{"compound": "zinc blende BN", "system": "vacancy on the B sublattice, charge 0, spin 3/2, about Td symmetry", "method": "PBEsol on HSE06 geometries", "remark": "such values missed their lab check; not corrected for spin contamination; values under 150 MHz may be the supercell's", "spin-spin dipolar zero-field splitting parameter D [MHz]": -1, "magnitude of the transverse zero-field splitting from dipolar spin-spin coupling alone [MHz]": 0.00}